Simulation summary

We ran GGA-PBEsol on a single antimony adatom at the B-type step edge, with its triangular microfacet, on iridium (111) (remark: the same calculation in r2SCAN+rVV10 missed its lab check on barriers) and found that its migration barrier on the upper terrace, by hopping is 0.310 eV, its diffusion barrier for hopping along the lower step edge is 0.689 eV, its step-descent barrier by hopping, from the upper step edge is 0.623 eV and its Ehrlich–Schwoebel barrier for hopping (step-descent saddle energy minus terrace saddle energy) is 0.115 eV.
When a single silver adatom at the B-type step edge, with its triangular microfacet, on gold (111) is calculated with RPBE (remark: the same calculation in r2SCAN+rVV10 missed its lab check on barriers), the migration barrier on the upper terrace, by hopping is 0.067 eV, the diffusion barrier for hopping along the lower step edge is 0.184 eV, the step-descent barrier by hopping, from the upper step edge is 0.228 eV, the Ehrlich–Schwoebel barrier for hopping (step-descent saddle energy minus terrace saddle energy) is 0.078 eV, the activation energy for step descent via the exchange mechanism, starting at the upper edge is 0.344 eV and the Ehrlich–Schwöbel barrier via atomic exchange (saddle-point energy at the step minus that on the terrace) is 0.194 eV.